First-principles data

HSE06 predicts that a W dopant on an In site next to an In vacancy defect in IGZO in P2/m, No. 10 (Ga and Zn ordered in rows, charge +1, spin 1/2, on the In site with 6 O at a mean 2.19 Å and the In site with 6 O at a mean 2.19 Å, about C1 symmetry, nucleus: W with 6 O at 1.80 to 2.17 Å, part of the defect, 5.23 Å from the atom with the most spin) (remark: transition-metal guests' couplings missed their lab check; the PAW potential made test molecules' isotropic parts too large; the isotropic part lacks core polarization; in a test radical the isotropic part was over 25% off the all-electron value) has a principal ¹⁸³W hyperfine coupling constant (smallest in magnitude) of 0.02 MHz, a tungsten-183 principal hyperfine parameter (middle by magnitude) of -0.05 MHz and a largest-magnitude principal value of the ¹⁸³W hyperfine tensor of -0.06 MHz.